With r2SCAN, we obtain for LiGaGe2Se6 [Cc] a bulk modulus K of 23 GPa. Calculations on TlCuTe2 [I-42d] with r2SCAN+rVV10 yield a bulk modulus K of 47 GPa. Calculations on MoAl31Bi16P16 [C2] with r2SCAN+rVV10 yield a bulk modulus K of 65 GPa. With r2SCAN, we obtain for CuCrHfSe4 [Imma] a bulk modulus K of 77 GPa. Calculations on Zr2InN [P63/mmc] with PBEsol yield a bulk modulus K of 145 GPa. Calculations on RhSn11O24 [Pmmm] with r2SCAN yield a bulk modulus K of 211 GPa. With r2SCAN, we obtain for Ta4NbW4 [I4/mmm] a bulk modulus K of 246 GPa. Calculations on TlAgTe [Pnma] with r2SCAN+rVV10 yield a bulk modulus K of 44 GPa.